Simulation summary

rev-vdW-DF2 predicts that tetragonal Ta-Pt-Zn compound TaPtZn₂ (No. 99) has a density of states within about 0.4 eV of the Fermi level of 0.367 states/eV per atom. DFT-r2SCAN gives orthorhombic Mn-Ni-Zn-Cd compound MnNiZnCd₅ (No. 38) a density of states within about 0.4 eV of the Fermi level of 0.389 states/eV per atom, a spin polarisation near the Fermi level of -29.71 % and a largest spin moment on one atom of 3.856 μB. DFT-PBEsol predicts that orthorhombic Mn₇As₂P₂ (No. 38) has a net magnetic moment of 1.13 μB/atom. HSEsol gives the rhombohedral Ti-W-Al compound Ti₃W₃Al₂(10-10) surface (No. 155) (10.2 Å slab) (remark: doubtful: it includes the strain energy of another functional's geometry) a surface energy of 2.58 J/m2. HSEsol gives a nanosheet of rhombohedral ZnS₂C₂O₆F₆ (No. 148) (layer count 1) a computed band gap of 8.02 eV. DFT-HSE06 predicts that Pt2AgS4 (P2/m) has a computed widest gap near the Fermi level of 1.026 eV and a computed gap between filled and empty levels of 1.026 eV. WC predicts that a neutral missing As atom (site 1 of 5) in monoclinic ordered Ga₀.₄Al₀.₆As (No. 8) (supercell of 30 atoms) (remark: doubtful) has a net spin moment of the cell of 0.001 μB and a largest spin moment on one atom of 0.000 μB. DFT-HSE06 predicts that a (100) film of TlHF2 (about 9 Å thick (on the ordered crystal's own axes), with Cl for the outermost F) has an electron affinity of 4.28 eV. DFT-r2SCAN gives substitutional Ta on the Ti site (12-fold site) in triclinic Ti-Co compound Ti₅Co₂ (No. 2) (site fraction 1/20) a density of states within about 0.4 eV of the Fermi level of 0.874 states/eV per atom. rev-vdW-DF2 gives rhombohedral ZrOHBr (No. 160) a mean electron effective mass of 0.92 m_e. DFT-r2SCAN predicts that tetragonal Hf-Nb-Fe compound Hf₅NbFe₄ (No. 123) has a formation energy of -0.07 eV/atom. DFT-PBEsol gives Sn substituting for Bi (site 2 of 4) in La4Ni3Bi8 (P-4m2) (1 in 16) a substitution energy of 0.29 eV. r2SCAN+rVV10 predicts that the hexagonal scandium gold silicide ScAuSi(11-20) surface (No. 187) (4.2 Å slab) has a computed band gap of 0.00 eV. DFT-r2SCAN gives the (10-10) surface of NiAs-type AlP (P63/mmc) (9.3 Å film) a work function of 5.88 eV. rVV10 gives a neutral Si interstitial in SnSi9 (I-4) (30-atom cell) a largest spin moment on one atom of 0.000 μB. DFT-r2SCAN predicts that substitutional As on the Si site (site 1 of 3) in orthorhombic strontium gallium silicide Sr₄GaSi₃ (No. 25) (site fraction 1/12) has a density of states within about 0.4 eV of the Fermi level of 0.364 states/eV per atom. optPBE-vdW gives a nanosheet of ilmenite-type TiSnO₃ (No. 148) (2 ML) an ionization energy of 5.06 eV. DFT-PBEsol predicts that the monoclinic Ni-Cu compound Ni₃Cu₇(110) surface (No. 12) (10.2 Å slab) has a surface energy of 2.22 J/m2. DFT-PBEsol predicts that orthorhombic ordered Sn₀.₄Ge₀.₃Si₀.₃ (No. 44) has a formation energy of 0.10 eV/atom. DFT-PBEsol gives the monoclinic In₆P₅As(100) surface (No. 5) (6.3 Å slab) an ionization energy of 5.13 eV. PET-OMAD-S (machine-learned potential) gives monoclinic Cu₂LiSbS₄ (No. 7) a formation energy of -0.45 eV/atom. PBEsol+DMFT predicts that neutral antisite Te on the Cr sublattice in tetragonal palladium chromium telluride PdCr₂Te₄ (No. 141) (supercell of 28 atoms) has a largest lasting moment of a d shell in the paramagnet of 3.285 μB and a largest instantaneous moment of a d shell of 3.514 μB. DFT-r2SCAN gives the monoclinic Rh-Pt compound Rh₂Pt₅(001) surface (No. 12) (6.1 Å slab) a density of states within about 0.2 eV of the Fermi level of 1.701 states/eV per atom. DFT-HSE06 gives a neutral As vacancy (site 4 of 5) in In7GaAs7Sb (Cm) (32-atom cell, from the pure elements) (remark: doubtful: it includes the strain energy of another functional's geometry) a formation energy of 2.90 eV.